Computed values

PBEsol gives stannite-type Cu₂HgSiTe₄ a K0 of 56 GPa. PET-OMat-S (machine-learned potential) gives Ga3Al2BP6 [P3m1] a K0 of 85 GPa. HISS gives tetragonal Ge₂HgNiY [I-4m2] a K0 of 106 GPa. HISS gives rhombohedral GeSi₃Sn₄ [R3m] a K0 of 62 GPa. PET-OMat-S (machine-learned potential) gives monoclinic AlAs₂B₃Sb₂ [Cm] a K0 of 87 GPa. PBEsol gives rhombohedral CaPbTe₂ [R-3m] a K0 of 42 GPa. PBEsol predicts that trigonal Fe₅Pb [P-3m1] has a K0 of 154 GPa. PBEsol gives cubic Na₈SSe₃ [Pm-3m] a K0 of 27 GPa.